DFT results

CaCdO6Sn2 (#146) by LDA (remark: doubtful: it includes the strain energy of another functional's geometry) → energy of mixing from CaSnO3 and CdSnO3 in the R-3 structure -5.612 meV/atom